Calculated properties

At the r2SCAN meta-GGA level, NiSe (space group P42/mmc) (-3% uniaxial strain along [001]) shows an avg. Fermi velocity vF of 3.128 10⁵ m/s, a ΔE vs. the undeformed cell of 6.831 meV atom⁻¹ and a uniaxial stress (tension positive) of -3.928 GPa.